Computed values

According to PBEsol on HSE06 geometries, a vanadium substitutional on Al in wurtzite AlN (P63mc, #186) (charge +1, spin 1/2, about Cs symmetry, nucleus: Al with 4 N at 1.88 to 1.93 Å, 3.13 Å from the atom with the most spin, mean of 2 alike) (remark: not a gapped ground state in this method; sensitive to the k-mesh) has an e²qQ/h of ²⁷Al of 3.54 MHz and a Voronoi spin population of the atom of 0.005 electrons.